Computed values

ZnSiN2 [I-42d], +3% biaxial strain in the (110) plane, other dimensions held
functional: GLLB-SC
calculated direct band gap: 4.652 eV